Simulation summary

An ordered monolayer of the sulfonic acid C10H5F17O3S (R-SO3H → RSO3* + ½ H2, R = 1H,1H,2H,2H-perfluorodecyl) on bare Cu(111) (3.04 molecules per nm², 1 per cell) was studied in optB88-vdW on rev-vdW-DF2 geometries (remark: not checked against measurements), where its average reaction energy per adsorbate (uncoated surface and gas as reference, negative = favourable) equals -2.19 eV.
An ordered monolayer of the phosphonic acid C8H19O3P (R-PO(OH)2 → RPO3H* + ½ H2, R = octyl) on bare TiN(100) surface (3.74 molecules per nm², 1 per cell) was studied in rev-vdW-DF2 (remark: not checked against measurements), where its average reaction energy per adsorbate (uncoated surface and gas as reference, negative = favourable) equals -3.63 eV, its grafting energy per unit area from the vapour onto the ungrafted surface (negative = favourable) equals -13.6 eV/nm² and its WF of the uncoated surface equals 3.20 eV.
An ordered monolayer of the phosphonic acid C10H6F17O3P (R-PO(OH)2 → RPO3H* + H*, R = 1H,1H,2H,2H-perfluorodecyl, H* on a surface anion) on bare anatase TiO2(101) (3.45 molecules per nm², 2 per cell) was studied in rev-vdW-DF2 (remark: not checked against measurements), where its average reaction energy per adsorbate (uncoated surface and gas as reference, negative = favourable) equals -2.79 eV and its grafting energy per unit area from the vapour onto the ungrafted surface (negative = favourable) equals -9.6 eV/nm².
An ordered monolayer of the aminosilane C22H49NSi (O-H* + R-SiMe2(NMe2) → O-SiMe2R* + HNMe2, R = octadecyl) on OH-terminated α-cristobalite SiO2(101) (single silanols, 4.9 nm⁻²) (2.45 molecules per nm², 2 per cell) was studied in BEEF-vdW on rev-vdW-DF2 geometries (remark: not checked against measurements), where its average reaction energy per adsorbate (uncoated surface and gas as reference, negative = favourable) equals -1.91 eV.
Within BEEF-vdW on rev-vdW-DF2 geometries, an ordered monolayer of the thiol C8H18S (R-SH → RS* + ½ H2, R = octyl) on bare Au(111) (5.49 molecules per nm², 2 per cell) (remark: not checked against measurements; without the metal adatoms that real thiolates bind; without the herringbone reconstruction) is found to have an average reaction energy per adsorbate (uncoated surface and gas as reference, negative = favourable) of -0.28 eV.
Within rev-vdW-DF2, an ordered monolayer of the thiol C11H22S (R-SH → RS* + ½ H2, R = undec-10-enyl) on adsorbate-free W(110) surface (4.04 molecules per nm², 2 per cell) (remark: not checked against measurements) is found to have an average reaction energy per adsorbate (uncoated surface and gas as reference, negative = favourable) of -3.22 eV, a grafting energy per unit area from the vapour onto the ungrafted surface (negative = favourable) of -13.0 eV/nm² and a WF of the uncoated surface of 5.12 eV.
An ordered monolayer of the alkene C12H7F17 (Si-H* + R-CH=CH2 → Si-CH2CH2R*, R = 1H,1H,2H,2H-perfluorodecyl) on (111) face of Si with one Si–H bond per top-layer atom (2.61 molecules per nm², 1 per cell) was studied in r2SCAN+rVV10 on rev-vdW-DF2 geometries (remark: not checked against measurements), where its average reaction energy per adsorbate (uncoated surface and gas as reference, negative = favourable) equals -2.17 eV.
Within r2SCAN+rVV10 on rev-vdW-DF2 geometries, an ordered monolayer of the amine C8H19N (R-NH2 → RNH2*, R = octyl) on adsorbate-free Mo(110) surface (3.58 molecules per nm², 1 per cell) (remark: not checked against measurements) is found to have an average reaction energy per adsorbate (uncoated surface and gas as reference, negative = favourable) of -1.83 eV and a WF of the uncoated surface of 4.76 eV.
An ordered monolayer of the phosphonic acid C10H6F17O3P (R-PO(OH)2 → RPO3H* + ½ H2, R = 1H,1H,2H,2H-perfluorodecyl) on bare Ta(110) (3.72 molecules per nm², 2 per cell) was studied in r2SCAN+rVV10 on rev-vdW-DF2 geometries (remark: not checked against measurements), where its average reaction energy per adsorbate (uncoated surface and gas as reference, negative = favourable) equals -3.92 eV and its WF of the uncoated surface equals 5.01 eV.
Within r2SCAN+rVV10 on rev-vdW-DF2 geometries, an ordered monolayer of the carboxylic acid C11H5F17O2 (R-COOH → RCOO* + H*, R = 1H,1H,2H,2H-perfluorodecyl, H* on a surface anion) on bare α-Al2O3(0001) slab (2.04 molecules per nm², 2 per cell) (remark: not checked against measurements; a surface atom has sunk, which raises the work function, and another form may be as low) is found to have an average reaction energy per adsorbate (uncoated surface and gas as reference, negative = favourable) of -3.42 eV.
An ordered monolayer of the carboxylic acid C9H18O2 (R-COOH → RCOO* + ½ H2, R = octyl) on bare Ag(111) (5.56 molecules per nm², 2 per cell) was studied in rev-vdW-DF2 (remark: not checked against measurements), where its average reaction energy per adsorbate (uncoated surface and gas as reference, negative = favourable) equals -0.88 eV, its grafting energy per unit area from the vapour onto the ungrafted surface (negative = favourable) equals -4.9 eV/nm² and its WF of the uncoated surface equals 4.77 eV.
An ordered monolayer of the silanetriol C8H20O3Si (O-H* + R-Si(OH)3 → O-Si(OH)2R* + H2O, R = octyl) on 4H-SiC(0001), with one OH on each top Si atom (4.88 molecules per nm², 2 per cell) was studied in r2SCAN+rVV10 on rev-vdW-DF2 geometries (remark: not checked against measurements; on the hexagonally stacked one of this polytype's two terraces; the silanes aren't cross-linked), where its average reaction energy per adsorbate (uncoated surface and gas as reference, negative = favourable) equals -0.46 eV.